At the LDA level, a neutral O vacancy (site 1 of 4) in AsNbO4 (space group Pc) (24-atom cell, from the pure elements) (remark: doubtful: it includes the strain energy of another functional's geometry) shows a formation energy of 4.63 eV. At the r²SCAN level, the (0001) Y₄RuIr₂ surface (space group R3̄m) (15.5 Å film) shows a work function of 2.78 eV. According to HSE06, BaMg₂TeS₂ (space group Immm) has a volume of 26.2 Å³ per atom. According to MACE-MPA-0 (machine-learned potential), neutral V_Mn (10-fold site) in LaMn₁₂ (space group I4/mmm) (26-atom cell, Mn-rich) has a formation energy of 1.76 eV. According to r²SCAN, a neutral Al vacancy (site 2 of 3) in CuAl5 (space group P-3m1) (24-atom cell) has a mean outward shift of the defect site's first shell of neighbours of -0.022 Å and a largest shift of a host atom of 0.045 Å. At the SevenNet-l3i5+D3(BJ) (machine-learned potential) level, Bi2Te2S (space group C2/m) shows an elastic constant C44 of 24.39 GPa and a Poisson's ratio (Hill average) of 0.285. According to HSE06, Zr substituting for La in LaNiO6At (space group P312) (1 in 6) has a calculated widest gap near the Fermi level of 0.719 eV, a calculated gap between filled and empty levels of 0.000 eV, a net spin moment of the cell of 1 μB and a largest spin moment on one atom of 0.329 μB. At the SG4 level, neutral Ga_Zr (site 1 of 2) in Zr₄AuGaN₂ (space group P6̄m2) (32-atom cell) shows a density of states within about 0.4 eV of the Fermi level of 0.483 states/eV per atom. At the PET-OMat-S (machine-learned potential) level, FeCoPt₄Ni₃ (space group Cm) shows a volume of 13.0 Å³ per atom. At the HSE12s level, the (101̄0) Ni₃Cu₂Ga surface (space group P3̄m1) (10.3 Å film) shows a calculated band gap of 0.00 eV. At the r²SCAN level, Ti₂VAu (space group Ama2) shows a density of states within about 0.4 eV of the Fermi level of 0.902 states/eV per atom. At the PET-OMat-S (machine-learned potential) level, P_C (site 2 of 2) in Hf₅Ga₂C₃ (space group C2/m) (1 in 9) shows a substitution energy of 0.62 eV. At the HSE06+D3 level, Nb₃VS₁₀ (space group Pm) shows a lattice constant a of 6.160 Å, a lattice constant b of 4.454 Å, a lattice constant c of 14.22 Å, a density of 2.769 g/cm³, a mean distance to the nearest neighbour of 2.201 Å and a β of the conventional cell of 90.34 °. At the PBEsol level, Pd₁₂CuSb₃ (space group P4/mmm) shows a density of states within about 0.4 eV of the Fermi level of 0.544 states/eV per atom. According to PBEsol, CuFeCl3Br (space group P1) has a calculated widest gap near the Fermi level of 0.607 eV and a calculated gap between filled and empty levels of 0.607 eV. At the r²SCAN level, a neutral Cr vacancy (next to 4 Cr and 4 V) in VCr2Mn (space group F-43m) (32-atom cell) (remark: doubtful) shows a density of states within about 0.4 eV of the Fermi level of 0.439 states/eV per atom, a spin polarisation near the Fermi level of 15.47 %, a net spin moment of the cell of 3.457 μB and a largest spin moment on one atom of 3.120 μB. According to TM, a sheet of CoSe2 (space group P-3m1) (2 layers) has a density of states within about 0.2 eV of the Fermi level of 0.655 states/eV per atom. At the HSE06 level, the (100) SrTcO₃ surface (space group C2/m) (18.2 Å film) shows an ionization energy of 4.15 eV. According to HSE06, Al_Hg (site 3 of 3) in BeHg₃S₄ (space group P1) (1 in 12) has a calculated widest gap near the Fermi level of 1.348 eV and a calculated gap between filled and empty levels of 0.000 eV. At the HSE06 level, Zr_W in MgWRh₂ (space group P4/mmm) (1 in 8) shows a substitution energy of -1.69 eV. At the PBEsol level, Y_Eu in EuBi₂O₄Br (space group P4/mmm) (1 in 4) shows a density of states within about 0.4 eV of the Fermi level of 0.507 states/eV per atom, a spin polarisation near the Fermi level of 99.62 %, a net spin moment of the cell of 18 μB and a largest spin moment on one atom of 6.066 μB. According to PBEsol, URh₂B₂C (space group Fmmm) has a longitudinal speed of sound in a polycrystal of 5.454 km/s, a transverse speed of sound in a polycrystal of 2.418 km/s and an elastic Debye temperature of 356.2 K. According to PBEsol, the (010) surface of MnAlB (space group C2/m) (5.8 Å film) has a work function of 4.50 eV. At the r²SCAN level, Sc3RhGaAl2SnGe (space group Pm) shows a bulk modulus of 102 GPa.